1. Ga2AlP2Sb (space group I-4m2): PBEsol+D3(BJ) hole mass (harmonic mean over directions) 0.182 m_e